{"formula": "CuPt-ordered AlGaAs2", "sg": "No. 160", "xc": "DFT (PBEsol)", "calculated smallest direct gap [eV]": 0.609}
{"formula": "Ti2Mo2SeTe7", "sg": "P3m1", "xc": "DFT (PBE)", "remark": "doubtful: it includes the strain energy of another functional's geometry", "formation energy [eV atom⁻¹]": -0.46}
{"formula": "AgNiRu2", "sg": "No. 166", "xc": "DFT (PBEsol)", "electronic density of states near the Fermi level (within about 0.2 eV) [states/eV per atom]": 1.318, "average band velocity magnitude at EF [10⁵ m/s]": 3.093, "directionally averaged bare plasma frequency [eV]": 6.326, "intraband plasma energy for polarisation parallel to the basal plane [eV]": 7.054, "c-axis unscreened plasma energy [eV]": 4.532, "orientation-averaged ρλ product [10⁻¹⁶ Ω m²]": 5.771}
{"formula": "Fe3Co5", "sg": "Pmm2", "case": "+0.8% biaxial strain in the (010) plane", "xc": "PET-OMat-S (machine-learned potential)", "ΔE vs. the undeformed cell [meV atom⁻¹]": 2.071, "⟨σ∥⟩ (tension positive) [GPa]": 3.275}
{"formula": "MoWO6", "sg": "No. 103", "xc": "PET-OMat-S (machine-learned potential)", "volume [Å³ per atom]": 14.1}
{"formula": "Sn5Se2Te3", "sg": "No. 166", "case": "-2.4% uniaxial strain along [0001]", "xc": "DFT (LDA)", "calculated bandgap energy [eV]": 0.00}
{"formula": "Ti2AlCuO6", "sg": "No. 146", "case": "-2% uniaxial strain along [1-100]", "xc": "rigid-ion Morse (force field)", "ΔE vs. the undeformed cell [meV atom⁻¹]": 3.271, "tension-positive uniaxial stress [GPa]": -5.663}
{"formula": "As2S3", "case": "two-dimensional structure", "xc": "PBE+D3(BJ)", "VBM depth below vacuum [eV]": 5.58}
{"formula": "W2Se3S", "case": "sheet, +1.2% biaxial strain in its plane", "xc": "DFT (r2SCAN)", "electron effective mass m* [m_e]": 0.31}
{"formula": "AlIn4N5", "sg": "No. 12", "case": "+1% biaxial strain in the (001) plane", "xc": "DFT (PBEsol)", "a [Å]": 10.78, "cell parameter along the b axis [Å]": 3.237, "c [Å]": 7.893, "calculated density [g/cm^3]": 7.758, "mean distance to the closest neighbouring atom [Å]": 2.202, "distance from aluminum to the closest atom in its first coordination shell [Å]": 2.133}
{"formula": "MoZrN2", "sg": "No. 164", "xc": "PET-OMat-S (machine-learned potential)", "lowest zone-centre optic mode frequency (negative when imaginary) [cm⁻¹]": 145.1}
{"formula": "Sn7Si5", "sg": "No. 156", "xc": "DFT (PBEsol)", "volume [Å³ per atom]": 27.9}
{"formula": "Gd2Pd7P4", "sg": "Pmn21", "xc": "PBE+U", "a [Å]": 4.008, "cell parameter along the b axis [Å]": 9.870, "c [Å]": 11.07}
{"formula": "Nb4AsP3", "sg": "No. 5", "case": "+4.5% shear strain between [001] and [010]", "xc": "DFT (LDA)", "ΔE vs. the undeformed cell [meV atom⁻¹]": 11.12, "tangential stress [GPa]": 5.111}
{"formula": "CrRe2", "sg": "No. 164", "xc": "DFT (PBEsol)", "formation energy [eV atom⁻¹]": 0.20}
{"formula": "ZrSiO4", "sg": "No. 65", "xc": "GW (G₀W₀@PBE)", "calculated bandgap energy [eV]": 3.13, "experiment": "ZrSiO4 (body-centred tetragonal, I41/amd): band gap 6.5 eV (approximate)"}
{"formula": "zhangpeishanite (BaFCl)", "case": "+0.5% uniaxial strain along [110]", "xc": "HSE06@PBE", "calculated bandgap energy [eV]": 6.88}
{"formula": "Ga3AlSb3As", "sg": "Amm2", "case": "+1.2% biaxial strain in the (001) plane", "xc": "DFT (PBEsol)", "remark": "doubtful: the gap is so narrow that the bands may be crossed or inverted", "calculated bandgap energy [eV]": 0.03}
{"formula": "BaSrRuSnO6", "sg": "I-4", "xc": "DFT (r2SCAN)", "net magnetization [μB per atom]": 0.20}
{"formula": "Sb2S3", "sg": "No. 12", "xc": "PBE+D3(BJ)", "remark": "doubtful", "ε∞ (isotropic average)": 13.46, "n∞ (orientational average)": 3.668, "experiment": "Sb2S3 (Pnma): electronic permittivity 7.2 (in the basal plane, 320 K, infrared reflectance); Sb2S3 (amorphous): refractive index 3.148 (at 633 nm, ellipsometry)"}
{"formula": "PbCdSi2O7", "sg": "No. 5", "xc": "MACE-MPA-0 (machine-learned potential)", "Voigt–Reuss–Hill shear modulus [GPa]": 48.40, "aggregate Young's modulus Y (VRH) [GPa]": 127.8}
{"formula": "Sn3Zn2HgP6", "sg": "No. 115", "case": "-1% biaxial strain in the (110) plane", "xc": "DFT (PBE)", "ΔE vs. the undeformed cell [meV atom⁻¹]": 1.408, "⟨σ∥⟩ (tension positive) [GPa]": -0.931}
{"formula": "Ta2S5", "sg": "I4/mmm", "xc": "WC", "electronic density of states near the Fermi level (within about 0.2 eV) [states/eV per atom]": 0.428}
{"formula": "AlB6N6Sb", "sg": "No. 42", "xc": "PBE+D3(BJ)", "volume [Å³ per atom]": 11.4}
{"formula": "Te-I", "xc": "PET-OMat-S (machine-learned potential)", "incompressibility [GPa]": 24, "experiment": "bulk modulus 22 GPa (trigonal)"}
{"formula": "CoRuMo2", "sg": "No. 156", "xc": "MACE-MPA-0 (machine-learned potential)", "remark": "without LO-TO splitting", "ω_max(Γ) [cm⁻¹]": 205}
{"formula": "InScN2", "sg": "No. 123", "case": "+3% uniaxial strain along [001], other dimensions held", "xc": "DFT (PBEsol)", "remark": "without LO-TO splitting", "ω_max(Γ) [cm⁻¹]": 456}
{"formula": "Sn2MgO3", "sg": "No. 11", "case": "+2.4% uniaxial strain along [010]", "xc": "PBE+D3(BJ)", "distance from magnesium to the furthest atom in its first coordination sphere [Å]": 2.060, "average transverse strain [%]": -1.071}
{"formula": "Al2Ga2B3As7", "sg": "No. 119", "case": "+2.4% uniaxial strain along [100]", "xc": "PET-MAD-S 1.6 (machine-learned potential)", "volume [Å³ per atom]": 18.9}
{"formula": "L12 Fe3Pd", "case": "spins alternating (111) planes", "xc": "DFT (PBE)", "electronic density of states near the Fermi level (within about 0.4 eV) [states/eV per atom]": 1.610, "maximum spin magnetic moment on a single atom [μ_B]": 2.426, "energy difference E − E(FM start) [meV per Fe atom]": 187.4}
{"formula": "Ni4PtMn2Fe", "sg": "No. 99", "xc": "MACE-MPA-0 (machine-learned potential)", "Voigt–Reuss–Hill shear modulus [GPa]": 86.10, "aggregate Young's modulus Y (VRH) [GPa]": 216.9, "C11 [GPa]": 206.7, "C12 [GPa]": 109.1, "C13 [GPa]": 121.3, "C33 [GPa]": 246.8}
{"formula": "TiN", "case": "+1.5% uniaxial strain along [110]", "xc": "DFT (LDA)", "remark": "without LO-TO splitting", "ω_max(Γ) [cm⁻¹]": 558}